r2SCAN predicts that ZrRh2Cu (Fm-3m) has a V/N of 15.0 Å^3/atom. PBEsol gives Rb2PdF5 (P4/mmm) (ε_biax = +1.2% in the (100) plane) a V/N of 19.6 Å^3/atom. PET-OMat-S (machine-learned potential) predicts that ZrIrCuZn (I-4m2) has a V/N of 15.6 Å^3/atom. PBEsol predicts that Ti5Pd (Cmmm) (+2% axial strain in the [100] direction) has a V/N of 16.0 Å^3/atom. BEEF-vdW gives AgCu8 (I4/mmm) (ε_biax = +1.6% in the (001) plane) a V/N of 13.1 Å^3/atom. PBEsol gives Ag2ZnHfTe4 (I-4) a V/N of 30.9 Å^3/atom. PET-OMAD-S+D3(BJ) (machine-learned potential) predicts that BaAgSeF (P4/nmm) (+1% axial strain in the [100] direction) has a V/N of 20.7 Å^3/atom. r2SCAN gives Be2Hg2STe3 (Pmm2) (-1% biaxial strain in the (001) plane) a V/N of 26.0 Å^3/atom.